Computed values

Compound & Case & Method & Remark & Isotropic ²⁷Al hyperfine coupling a [MHz] & Axial ²⁷Al hyperfine coupling b (A∥ = a + 2b) [MHz] \\
\hline
corundum (Al2O3) & Ga_Al–Va_Al, charge -2, spin 1/2, about C1 symmetry, nucleus: Al with 6 O at 1.83 to 2.00 Å, 2.0 Å from the atom with the most spin & DD-PBE0 on HSE06 geometries & the isotropic part lacks core polarization & -11.6 & 1.04 \\